{"compound": "Al single atom + V_Se(top) + V_Se(bottom), nearest pair, in free-standing 1T-HfSe2 monolayer", "method": "RPBE on r²SCAN+rVV10 geometries", "remark": "the same calculation in r2SCAN+rVV10 missed its lab check; the empty opening is metastable", "adsorption energy at the most stable site, relative to the isolated atom (positive = bound) [eV]": 2.46, "transition-state energy relative to the isolated atom, for passage through the sheet [eV]": -1.71, "most favourable site energy, adatom on the perfect sheet taken as zero [eV]": -0.48, "transition-state energy for passing through the sheet, relative to an adatom on the pristine sheet [eV]": 0.27}